Simulation summary

a single Ni adatom on 3%-biaxially-tensile-strained monolayer WSe2 was studied in r2SCAN+rVV10 (remark: this method missed its lab check on metal adatoms; the adatom is metastable, as it's lower once it enters or rearranges the surface), where its atomic adsorption energy with respect to the isolated atom (negative means binding) equals -2.746 eV. Within rev-vdW-DF2, CHNH2* → NH2* + CH* on Al-terminated Ni2Al3(10-11) is found to have a length of the breaking C-N bond in the transition state of 1.90 angstrom, a magnitude of the TS imaginary frequency with the slab atoms held fixed of 522 cm⁻¹, a net Bader charge of the adsorbate at the transition state of -1.95 e and a change in forward activation energy on including zero-point energy of -0.11 eV. One H2O molecule in organosilicate glass (SiCOH) with two methyl groups to three Si (modelled as Si27C18O45H54) (at one cell's bottleneck, in a ring of 12 Si and 12 O atoms, centred 2.22 Å from the nearest atom of the undisturbed glass, closest contact H to H 1.95 Å) was studied in PBE0-D3(BJ) on r2SCAN+rVV10 geometries (remark: not checked against measurements; the glass is a bond-switching model; a lower path may be missing), where its E_TS − E_gas for permeation (TS: highest point of the easiest path through the glass, gas: free-gas reference state) equals 0.17 eV and its energy barrier for diffusion along the easiest path through the glass (highest point minus lowest-energy site) equals 0.59 eV. Cleavage through a sheet of Ge on Si sites in the (111) plane of Si (Fd-3m) (7.8 Ge per nm² or 1 per primitive cell of the plane, neutral cell, cut between atomic planes 2.36 Å apart) was studied in DFT (r2SCAN), where its decohesion energy without relaxation at a separation of 2.2 Å beyond the equilibrium interplanar spacing equals 2.859 J m⁻² and its unrelaxed W_sep at large separation equals 2.992 J m⁻². Cd on Ga's site next to Mn on Ga's site in wurtzite GaN (P63mc) (charge -1, spin 2, about Cs symmetry, nucleus: Ga with 4 N at 1.94 to 1.95 Å, 3.2 Å from the atom with the most spin, mean of 2 alike) was studied in PBEsol on HSE06 geometries (remark: the isotropic part lacks core polarization), where its Fermi contact term for ⁶⁹Ga equals 17.7 MHz and its b(⁶⁹Ga) (axial hf term, A∥ = a + 2b) equals 0.87 MHz. Within DFT (r2SCAN), an O atom (bonded to 3 In and 1 Ga; 3.71 Å from the defect) at an O vacancy holding one H (charge -1; as H on metal; the missing O was bonded to 2 In and 1 Ga; nearest metals In at 1.6 Å, Ga at 1.8 Å, In at 2.2 Å, In at 3.5 Å and In at 3.5 Å) in amorphous In-Ga oxide (In:Ga = 2:1) (remark: not checked against measurements; a learned potential made the glass; it may ionize in a larger cell; metals trap two of the electrons, and in HSE06 such forms are almost never as stable as charge +1; without the cell's charged background, about 0.2 eV higher per unit of positive charge; with the core hole its sign may differ) is found to have an O 1s BE shift (initial state only) vs. mean O BE of the defect-free film of 0.30 eV and an initial-state O 1s core-level binding energy shift relative to the same atom in the defect-free structure of 0.13 eV. Within ωB97M-V with measured sublimation enthalpies, the reaction W(CO)6(g) + 3 H2O2(g) → W(s) + 6 CO2(g) + 3 H2(g) (remark: this method missed its lab check) is found to have an enthalpy of reaction at 298 K of -10.94 eV. Within DFT (r2SCAN), an O atom (bonded to 2 In and 2 Zn; to 2 In and 3 Zn without the defect; 2.90 Å from the defect) at interstitial H (charge +1; as a hydroxyl; nearest metals Zn at 2.5 Å, Zn at 2.6 Å, Zn at 2.6 Å, Zn at 2.7 Å and Zn at 2.9 Å) in amorphous In-Zn oxide (In:Zn = 1:2) (remark: not checked against measurements; a learned potential made the glass; without the cell's charged background, about 0.2 eV higher per unit of positive charge; with the core hole its sign may differ) is found to have an O 1s BE shift (initial state only) vs. mean O BE of the defect-free film of 0.06 eV and an initial-state O 1s core-level binding energy shift relative to the same atom in the defect-free structure of 0.14 eV. Ca diffusion along the Σ11 (113)[1-10] symmetric tilt grain boundary in fcc Rh was studied in DFT (PBEsol) (remark: the same calculation in r2SCAN missed its lab check), where its ΔE_sub of Ca relative to the most stable Ca state there equals 0.00 eV and its E(Ca_Rh + V_Rh pair) − E(most stable Ca state there) equals 0.11 eV. Within HSE06 ΔSCF on r2SCAN+rVV10 geometries, a surface In atom (bonded to 3 As, and to 2 F of the adsorbate; 2.4 Å below the adsorbate-free surface's top heavy atom) beside reacted ClF3 (split into Cl (on As and In), F (on Ga), F (on In) and F (on Ga and In)) on bare In0.5Ga0.5As(110) (coverage 0.69 per nm²) (remark: its lab check passed, but had no case like this; the alloy is an ordered stand-in; its calibration, in a metal, may not carry over; other products may be lower) is found to have an In 3d5/2 BE (vs. E_vac of the adsorbate-free surface, one-point calibration to experiment) of 449.22 eV. Within PBEsol ΔSCF on r2SCAN geometries, an N atom (bonded to 5 Ti at 2.10 to 2.18 Å and 1 Hf at 2.17 Å; 3.0 Å from the defect's centre; in the electrode's outer plane) at an N vacancy (in the electrode's outer plane) in a stack of monoclinic HfO2(010) between TiN(001) electrodes (remark: atoms' shifts narrowly missed their lab check; one small model of the interface; the stack has a lower, rebuilt form) is found to have a N 1s XPS peak position in binding energy (E_F = 0, calibrated to one measured peak) of 397.59 eV, a N 1s core-level shift relative to the mean binding energy inside the defect-free electrode of 0.33 eV, a ΔE_init(N 1s) relative to the mean binding energy inside the electrode of the defect-free cell of 0.20 eV and a core-hole relaxation part of the N 1s chemical shift with respect to the average line inside the electrode in the pristine structure of 0.13 eV. Within r2SCAN on HSE06 geometries, Al on Hf's site next to interstitial Li in monoclinic HfO2 (P21/c) (charge +1, spin 1/2, about C1 symmetry, nucleus: Hf with 7 O at 2.06 to 2.21 Å, 3.19 Å from the atom with the most spin) is found to have an integrated spin magnetization in the atom's Voronoi volume of -0.005 electrons.